## 4H-silicon carbide (space group P63mc, no. 186), C antisite on the Si site next to a Si vacancy, 4H polytype, charge -3, spin 1/2, on the hexagonal site of Si and the quasi-cubic site of Si, about Cs symmetry, nucleus: C with 3 Si at 1.77 to 1.78 Å, 3.42 Å from the atom with the most spin, mean of 2 alike
r2SCAN on HSE06 geometries results
remark: in a test radical the isotropic part was over 25% off the all-electron value
¹³C Fermi contact term a: 11.6 MHz
anisotropic ¹³C HFC A_aniso (A∥ = A_iso + 2A_aniso): 3.54 MHz